compound	space group	case	functional	surface energy [J/m2]
monoclinic ordered MgS<sub>0.5</sub>Te<sub>0.5</sub> (010)	Cm	6.5 Å thin film	DFT (PBE)	0.36